| compound | system | method | remark | ¹⁷O quadrupolar coupling constant C_Q [MHz] |
|---|---|---|---|---|
| InGaZnO4 (amorphous, low density, 5.24 g/cm³) | O atom (bonded to 2 In and 1 Ga; 2.75 Å from the defect) at interstitial H (charge -1; as H on metal; nearest metals Zn at 1.6 Å, In at 2.0 Å, Ga at 2.9 Å, Ga at 3.1 Å and In at 3.3 Å) | LAK on r²SCAN geometries | such values missed their lab check; a learned potential made the glass; usually not the lowest form at this charge | 4.39 |